When a neutral Si vacancy in Zr2PdSi2 (space group Immm) (35-atom cell) is calculated with r2SCAN, the mean outward shift of the defect site's first shell of neighbours is -0.102 Å and the largest shift of a host atom is 0.123 Å.
We ran r2SCAN on a neutral carbon vacancy defect in Sc8C3N (space group No. 166) (calculated in a cell of 24 atoms) and found that its mean outward shift of the defect site's first shell of neighbours is 0.075 Å and its largest shift of a host atom is 0.077 Å.
We ran PBEsol on a neutral boron vacancy defect (site 1 of 3) in UWB4 (space group No. 65) (calculated in a cell of 24 atoms) and found that its mean outward shift of the defect site's first shell of neighbours is 0.112 Å and its largest shift of a host atom is 0.183 Å.
When a neutral titanium vacancy defect (site 2 of 2) in NbTi2Mo2S10 (space group No. 8) (calculated in a cell of 30 atoms) is calculated with r2SCAN+D3(BJ) (remark: doubtful: the cell, or its vacuum, may be too small for this result), the mean outward shift of the defect site's first shell of neighbours is 0.169 Å and the largest shift of a host atom is 0.652 Å.
When neutral rhodium on the niobium site in NbRh2Zn (space group No. 139) (calculated in a cell of 32 atoms) is calculated with r2SCAN, the mean outward shift of the defect site's first shell of neighbours is -0.028 Å and the largest shift of a host atom is 0.100 Å.
When neutral tin on the antimony site in ordered CdSnAs1.5Sb0.5 (space group No. 5) (calculated in a cell of 32 atoms) is calculated with r2SCAN, the mean outward shift of the defect site's first shell of neighbours is -0.001 Å and the largest shift of a host atom is 0.067 Å.
When a neutral iron vacancy defect in FeRh4CuGa2 (space group No. 123) (calculated in a cell of 32 atoms) is calculated with r2SCAN, the mean outward shift of the defect site's first shell of neighbours is 0.016 Å and the largest shift of a host atom is 0.050 Å.
We ran PBEsol on neutral gold on the thulium site in TmNi4Au (space group No. 216) (calculated in a cell of 24 atoms) and found that its mean outward shift of the defect site's first shell of neighbours is -0.025 Å and its largest shift of a host atom is 0.032 Å.
When a neutral Cu-on-Au antisite (site 1 of 3) in Sr2Au4CuSi3 (space group P-4m2) (30-atom cell) is calculated with r2SCAN, the mean outward shift of the defect site's first shell of neighbours is -0.073 Å and the largest shift of a host atom is 0.099 Å.
We ran r2SCAN on a neutral nickel vacancy defect in NiCu3 (space group No. 139) (calculated in a cell of 32 atoms) and found that its mean outward shift of the defect site's first shell of neighbours is -0.018 Å and its largest shift of a host atom is 0.022 Å.
We ran r2SCAN+D3(BJ) on neutral tellurium on the sulfur site (next to 3 Bi and 3 Sb) in Bi3SbS3Te3 (space group No. 8) (calculated in a cell of 30 atoms) and found that its mean outward shift of the defect site's first shell of neighbours is 0.161 Å and its largest shift of a host atom is 0.420 Å.
When a neutral tin vacancy defect (site 1 of 3) in Pb3Sn3SSe5 (space group No. 156) (calculated in a cell of 36 atoms) is calculated with r2SCAN, the mean outward shift of the defect site's first shell of neighbours is 0.087 Å.
When a neutral phosphorus vacancy defect (next to 3 Al and 1 In) in ordered In0.5Al0.5P0.5As0.5 (space group No. 1) (calculated in a cell of 32 atoms) is calculated with r2SCAN, the mean outward shift of the defect site's first shell of neighbours is -0.087 Å and the largest shift of a host atom is 0.570 Å.
When a neutral hafnium vacancy defect (site 1 of 2) in CaHf4S8 (space group No. 166) (calculated in a cell of 26 atoms) is calculated with r2SCAN, the mean outward shift of the defect site's first shell of neighbours is -0.020 Å and the largest shift of a host atom is 0.238 Å.
We ran HSE06 on a neutral Ga vacancy in SrGa2B2O7 (space group Cmcm) (48-atom cell) and found that its mean outward shift of the defect site's first shell of neighbours is 0.177 Å and its largest shift of a host atom is 0.267 Å.
We ran PBEsol on a neutral Rh-on-Mn antisite in HfMnIrRh (space group F-43m) (32-atom cell) and found that its mean outward shift of the defect site's first shell of neighbours is 0.080 Å and its largest shift of a host atom is 0.095 Å.
When a neutral Ag-on-In antisite in Ag9In2Ga (space group P4/mmm) (24-atom cell) is calculated with r2SCAN, the mean outward shift of the defect site's first shell of neighbours is -0.018 Å and the largest shift of a host atom is 0.029 Å.
When a neutral Sc vacancy (6-fold site) in YSc4CuS8 (space group R3m) (28-atom cell) is calculated with r2SCAN, the mean outward shift of the defect site's first shell of neighbours is 0.085 Å and the largest shift of a host atom is 0.581 Å.
When neutral magnesium on the yttrium site in Mg3Y3Pt2Cu (space group No. 157) (calculated in a cell of 27 atoms) is calculated with r2SCAN, the mean outward shift of the defect site's first shell of neighbours is -0.044 Å and the largest shift of a host atom is 0.142 Å.
We ran r2SCAN on a neutral platinum vacancy defect in PtAu2 (space group No. 139) (calculated in a cell of 27 atoms) and found that its mean outward shift of the defect site's first shell of neighbours is -0.051 Å and its largest shift of a host atom is 0.101 Å.
When a neutral Ru vacancy (14-fold site) in Ta5Ru6Cu (space group Immm) (24-atom cell) is calculated with r2SCAN, the mean outward shift of the defect site's first shell of neighbours is -0.033 Å and the largest shift of a host atom is 0.101 Å.
When neutral phosphorus on the nitrogen site (site 2 of 2) in In6N2PAs3 (space group No. 1) (calculated in a cell of 24 atoms) is calculated with r2SCAN, the mean outward shift of the defect site's first shell of neighbours is 0.259 Å and the largest shift of a host atom is 0.415 Å.
We ran r2SCAN on a neutral sodium vacancy defect (11-fold site) in Na4BaAs2 (space group No. 166) (calculated in a cell of 28 atoms) and found that its mean outward shift of the defect site's first shell of neighbours is -0.151 Å and its largest shift of a host atom is 0.865 Å.
When neutral tantalum on the tin site in TaSn2 (space group No. 151) (calculated in a cell of 27 atoms) is calculated with r2SCAN, the mean outward shift of the defect site's first shell of neighbours is -0.068 Å and the largest shift of a host atom is 0.173 Å.
When a neutral Tl vacancy (4-fold site) in KTl (space group Cmce) (24-atom cell) is calculated with r2SCAN (remark: doubtful: a label or description may not fit the structure that was computed), the mean outward shift of the defect site's first shell of neighbours is -0.562 Å and the largest shift of a host atom is 1.777 Å.
When a neutral nitrogen vacancy defect (next to 2 Co) in Ca2CoCuN2 (space group No. 47) (calculated in a cell of 24 atoms) is calculated with r2SCAN, the mean outward shift of the defect site's first shell of neighbours is -0.067 Å and the largest shift of a host atom is 0.068 Å.
We ran r2SCAN on a neutral iridium vacancy defect in D019 WIr3 (calculated in a cell of 24 atoms) and found that its mean outward shift of the defect site's first shell of neighbours is -0.034 Å and its largest shift of a host atom is 0.075 Å.
When neutral mercury on the sulfur site (next to 1 Cd and 3 Hg) in CdHg2S3 (space group No. 8) (calculated in a cell of 30 atoms) is calculated with PBEsol, the mean outward shift of the defect site's first shell of neighbours is 0.277 Å and the largest shift of a host atom is 0.447 Å.
We ran r2SCAN on neutral zinc on the gallium site in Zr2ZnGa3 (space group No. 166) (calculated in a cell of 24 atoms) and found that its mean outward shift of the defect site's first shell of neighbours is -0.037 Å and its largest shift of a host atom is 0.045 Å.
When a neutral Pt vacancy (site 3 of 3) in Pt5Ag3 (space group Cm) (32-atom cell) is calculated with r2SCAN, the mean outward shift of the defect site's first shell of neighbours is -0.041 Å and the largest shift of a host atom is 0.178 Å.
When a neutral tungsten vacancy defect (site 1 of 2) in ordered W0.75Mo0.25Si2 (space group No. 123) (calculated in a cell of 48 atoms) is calculated with r2SCAN, the mean outward shift of the defect site's first shell of neighbours is -0.039 Å and the largest shift of a host atom is 0.052 Å.
We ran r2SCAN on a neutral phosphorus vacancy defect (site 4 of 4) in InAl2P3 (space group No. 146) (calculated in a cell of 48 atoms) and found that its mean outward shift of the defect site's first shell of neighbours is -0.136 Å and its largest shift of a host atom is 0.834 Å.